Computed values

With HSE06 ΔSCF on r2SCAN+rVV10 geometries, we obtain for an F atom (in F4S; bonded to S, and to La of the surface; F-S 1.85 Å, F-surface La 2.73 Å) of reacted SF6 (split into F4S (on La) and 2 × F (on La)) on bare hexagonal La2O3(0001) (coverage 0.83 per nm²) (remark: not checked against measurements; other products may be lower; a little less sure, as it converged slowly) a F 1s binding energy minus that of F bonded to S in gaseous SF<sub>6</sub> of -5.15 eV.

Calculations on the band of the symmetric Ir-O stretch of OH bonded to two Ir (one mode per cell) at the reacting site before the step OH* → O* + H* (earlier: OH is adsorbed alone) on bare Ir(111) surface (1.0 nm² cell) with r2SCAN+rVV10 (remark: such values missed their lab check in r2SCAN+rVV10) yield a harm. freq. of 439 1/cm and a harmonic vibrational frequency upon H-to-D isotopic substitution of 429 1/cm.

With LAK on r2SCAN geometries, we obtain for an O atom (bonded to 2 In and 2 Ga; 3.07 Å from the defect) at an O vacancy (charge 0; the missing O was bonded to 4 In; nearest metals In at 1.8 Å, In at 2.1 Å, In at 2.3 Å, In at 2.7 Å and Ga at 3.7 Å) in non-crystalline In-Ga oxide of metal composition In:Ga = 2:1 (remark: such values missed their lab check; a learned potential made the glass) a ¹⁷O QCC (C_Q) of 3.02 MHz.

Calculations on the HfSSe-on-HfS<sub>2</sub> bilayer, AbC BcA stacked, with the HfSSe layer ordered S-Hf-Se upward (sites lettered from the bottom, anions in capitals, strained to a common lattice) with r2SCAN+rVV10 (remark: not checked against measurements) yield a Γ-point valence band edge referenced to the upper vacuum level of -6.068 eV, a VBM weight on layer 1 from the bottom of 0.00 %, a VBM weight on layer 2 from the bottom of 100 %, an E<sub>CBM</sub> at M w.r.t. the vacuum above the top surface of -5.208 eV, a layer 1 character of the conduction-band minimum (bottom layer = 1) of 63 % and a layer 2 character of the conduction-band minimum (bottom layer = 1) of 37 %.

Calculations on the gas-phase dissociation CoCp(chd) → Co(chd) + Cp (chd: 1,3-cyclohexadiene) with ωB97M-V//ωB97X-D3(BJ) (remark: not checked against measurements; the double hybrid and the other functionals disagree; a ground state's spin is unsure) yield a ΔE<sub>diss</sub>(0 K) of 4.19 eV.

Calculations on an H atom (of a hydroxyl; nearest O at 0.968 and 2.22 Å; its O has Ga at 1.94 Å (which has 5 O), In at 2.31 Å (6 O)) at interstitial H (charge +1; as a hydroxyl; nearest metals Ga at 2.4 Å, Ga at 2.6 Å, In at 2.8 Å, In at 3.1 Å and Zn at 3.3 Å) in low-density a-InGaZnO<sub>4</sub> (ρ = 5.24 g/cm³) with HSE06 on r2SCAN geometries (remark: such values missed their lab check, which had only other elements; a learned potential made the glass; includes a lasting rearrangement of the glass) yield a ²H C_Q of 0.296 MHz and a quadrupole asymmetry parameter η of 0.06.

With DD-PBE0 on HSE06 geometries, we obtain for Pt on Ti's site in rutile TiO2 [P42/mnm] (charge -1, spin 1/2, about D2h symmetry, nucleus: Ti with 6 O at 1.88 to 1.99 Å, 3.58 Å from the atom with the most spin, mean of 4 alike) a net unpaired spin inside the atomic Voronoi polyhedron of 0.088 electrons.

Calculations on an O atom (bonded to 2 In and 2 Zn; 2.98 Å from the defect) at interstitial H (charge -1; as H on metal; nearest metals In at 1.8 Å, In at 1.9 Å, Zn at 2.9 Å, Zn at 3.0 Å and Zn at 3.2 Å) in non-crystalline In-Zn oxide of metal composition In:Zn = 1:1 with HSE06 on r2SCAN geometries (remark: such values missed their lab check; a learned potential made the glass; usually not the lowest form at this charge) yield a ¹⁷O QCC (C_Q) of 3.63 MHz.

Calculations on the Ag(100) surface carrying 3.0 adsorbed oxygen atoms per nm², with no termination before adsorption (1.33 nm² cell) with rev-vdW-DF2//r2SCAN+rVV10 (remark: r2SCAN+rVV10 missed its lab check on level shifts) yield a surface work function of 5.17 eV and a modification-induced work function change, ΔΦ of 0.64 eV.

Calculations on a Ge vacancy near the interface of SiO2 on relaxed Si0.25Ge0.75(001) (6.1 Å into the Si0.25Ge0.75 from interface 2, at a site bonded to 3 Ge + 1 Si) with HSE06 (remark: one site in one model; one charge is only metastable; this method missed its lab check) yield a vertical charge transition level above the Si<sub>0.25</sub>Ge<sub>0.75</sub> VBM (charge -3 → -4) of 1.26 eV, a Franck-Condon relaxation energy in charge state -4 after the vertical transition from -3 of 0.16 eV, a vertical charge transition level above the Si<sub>0.25</sub>Ge<sub>0.75</sub> VBM (charge -4 → -3) of 1.00 eV, a Franck-Condon relaxation energy in charge state -3 after the vertical transition from -4 of 0.10 eV and a ΔQ = (Σ m<sub>i</sub> ΔR_i²)^½ between charge states -3 and -4 of 2.6 amu^½ Å.

Calculations on a Ga atom (bonded to 4 O; 2.53 Å from the defect) at interstitial H (charge -1; as H on metal; nearest metals Ga at 1.7 Å, Zn at 1.9 Å, Ga at 2.5 Å, Ga at 2.6 Å and Ga at 3.2 Å) in amorphous In-Ga-Zn oxide (In:Ga:Zn = 1:4:1) with r2SCAN (remark: such values missed their lab check; a learned potential made the glass; usually not the lowest form at this charge) yield a ⁷¹Ga C_Q of -24.2 MHz and a quadrupole asymmetry parameter η of 0.79.

Calculations on beryllium incorporated on the zirconium sublattice in monoclinic zirconia (charge -1, spin 1/2, about C1 symmetry, nucleus: Zr with 7 O at 2.04 to 2.27 Å, 2.27 Å from the atom with the most spin) with DD-PBE0 on HSE06 geometries (remark: this charge is never the stable one) yield a ⁹¹Zr quadrupole coupling constant C<sub>Q</sub> of -25.2 MHz and a net unpaired spin inside the atomic Voronoi polyhedron of -0.005 electrons.